Simulation summary

At the DD-r2SCANH with spin-orbit coupling level, Cs3SnTe3 (C2/c) shows an excess of the least direct gap over the band gap by DD-r2SCANH of 0.00 eV. At the DD-r2SCANH with spin-orbit coupling level, AgCuAl2S4 (I-4) shows an excess of the least direct gap over the band gap by DD-r2SCANH of 0.00 eV. According to DD-r2SCANH with spin-orbit coupling, Cu3Cd2Al3Te6Se2 (P2) has an excess of the least direct gap over the band gap by DD-r2SCANH of 0.00 eV. According to DD-r2SCANH with spin-orbit coupling, CsCl-type strontium monoxide has an excess of the least direct gap over the band gap by DD-r2SCANH of 0.03 eV. At the DD-r2SCANH with spin-orbit coupling level, glaserite-type thallous molybdate shows an excess of the least direct gap over the band gap by DD-r2SCANH of 0.17 eV. At the DD-r2SCANH with spin-orbit coupling level, MgCdGe2AsP3 (P1) shows an excess of the least direct gap over the band gap by DD-r2SCANH of 0.00 eV. At the DD-r2SCANH with spin-orbit coupling level, BaSr2CuSbTe2 (P6_3/mmc) shows an excess of the least direct gap over the band gap by DD-r2SCANH of 0.75 eV. According to DD-r2SCANH with spin-orbit coupling, perovskite calcium metastannate has an excess of the least direct gap over the band gap by DD-r2SCANH of 0.08 eV. At the DD-r2SCANH with spin-orbit coupling level, Li4Bi3SbSe8 (R-3m) shows an excess of the least direct gap over the band gap by DD-r2SCANH of 0.30 eV. According to DD-r2SCANH with spin-orbit coupling, Li2MgBr4 (Fmmm) has an excess of the least direct gap over the band gap by DD-r2SCANH of 0.04 eV. At the DD-r2SCANH with spin-orbit coupling level, Ga3F8 (Immm) shows an excess of the least direct gap over the band gap by DD-r2SCANH of 0.11 eV. At the DD-r2SCANH with spin-orbit coupling level, ordered CdSe0.75S0.25 (Pmn2_1) shows an excess of the least direct gap over the band gap by DD-r2SCANH of 0.00 eV. At the DD-r2SCANH with spin-orbit coupling level, Li4Sc3Zr7Ir8Cu3Sn6Sb4 (P2) shows an excess of the least direct gap over the band gap by DD-r2SCANH of 0.10 eV. According to DD-r2SCANH with spin-orbit coupling, LiHg2InS4 (I-4) has an excess of the least direct gap over the band gap by DD-r2SCANH of 0.00 eV. At the DD-r2SCANH level, LiCa4B3N6 (Im-3m) shows an excess of the least direct gap over the band gap by DD-r2SCANH of 0.85 eV. At the DD-r2SCANH with spin-orbit coupling level, AlIrCl6 (C2) shows an excess of the least direct gap over the band gap by DD-r2SCANH of 0.03 eV.